Simulation summary

(011̄4)-oriented Hf₂Ti₃NbC₂N₄ surface [P3̄m1] | GGA-PBEsol | work function: 3.0 eV
NaLa₂BiTeSe [P3̄m1] | rev-vdW-DF2 | density: 6.05 g/cm³ | energy above competing phases: 17 meV/atom
Pd₂Be₁₇ [P6̄m2] | r²SCAN | volume: 9 Å³ per atom
FeSbO₄ [Cmmm], temperature: 300 | Boltzmann equation in r2SCAN+U | mean width of the phonons, as a share of their frequency, at 300 K by the Boltzmann equation in r2SCAN+U: 0.98 % | share of the lattice thermal conductivity that is tunnelling between modes at 300 K by the Boltzmann equation in r2SCAN+U: 0.79 %
Hf₂IrCuSn₂ [I4̄2d] | HSE | net moment: 0.0 μB per atom
ZnSc4N3 [P63/mmc] | r²SCAN | volume: 14 Å³ per atom
(0001)-oriented Sc₃GaZr₃O₁₂ surface [R3] | r²SCAN | surface energy: 1.1 J/m²
ScGa₃N₄ [Cm] | r²SCAN | hydrostatic piezoelectric coefficient: 0.6 pC/N | largest piezoelectric shear coefficient: 8.4 pC/N | largest coupling of a shear thickness vibration: 5.3 %
(102)-oriented Ga₄Bi₃As surface [I4̄2m] | r²SCAN | ionization potential: 4.3 eV
HgTi₃O₇ [Cc] | HSE | volume: 11 Å³ per atom
Y₂CrN₃ [Immm] | GGA-PBEsol | calculated band gap: 0.0 eV
KCu₂VTe₄ [Ama2] | r2SCAN+rVV10 | density: 5.23 g/cm³ | energy above competing phases: 28 meV/atom | cohesive energy: 3.50 eV/atom